Computed values

According to r²SCAN+rVV10, the (100) surface of Cd5S4Se (I-4) (9.3 Å film) has a calculated smallest direct gap of 1.436 eV.